interstitial O near the interface of amorphous SiO2 on amorphous InGaZnO4, 6.2 Å into the amorphous InGaZnO4 from interface 2, bonded to 1 In + 1 O + 1 Zn at charge +2, bonded to 2 Ga + 1 In + 1 Zn at charge -2; DFT-HSE06 (remark: one site in one model); net magnetic moment (spin only) in charge state +1: 1 μB; distance from the O atom to its nearest bonded neighbour, O, charge state +1: 1.303 Å; IAO charge of the O atom, charge state +1: -0.35 e; peak single-atom spin from Hirshfeld population analysis, on O, in the +1 charge state: 0.49 μB
normal near-interface C-C bond in model 4 of the polar-face SiO₂/4H-SiC stack, 1.1 Å into the 4H-SiC from interface 1, the Si face, (0001), of 4H-SiC against SiO2, at a site bonded to 1 C + 3 Si; DFT-HSE06 (remark: one site in one model); net magnetic moment (spin only) in charge state -2: 0.00 μB; shortest C···C separation across the vacancy, charge state -2: 3.04 Å